Q: What does r2SCAN on HSE06 geometries give for interstitial Ru in 4H-SiC in P63mc (4H polytype, charge +1, spin 1/2, about Cs symmetry, nucleus: C with 4 Si at 1.86 to 1.98 Å and 1 Ru at 2.35 Å, 2.35 Å from the atom with the most spin) (remark: rough, as it's sensitive to the k-mesh; in a test radical the isotropic part was over 25% off the all-electron value)?
A: The isotropic ¹³C hyperfine coupling constant is 28.8 MHz and the axial component b of the carbon-13 hyperfine tensor (A∥ = a + 2b) is 5.59 MHz.

Q: What does PBEsol on HSE06 geometries give for a B–B defect pair (B(C)–B(C)) in diamond (carbon) (charge -1, spin 1/2, about D3d symmetry, nucleus: C with 4 C at 1.54 Å, 4.95 Å from the atom with the most spin, mean of 6 alike)?
A: The isotropic ¹³C hyperfine coupling constant is 1.60 MHz, the axial component b of the carbon-13 hyperfine tensor (A∥ = a + 2b) is 0.64 MHz and the spin density integrated over the atom's Voronoi cell is 0.004 electrons.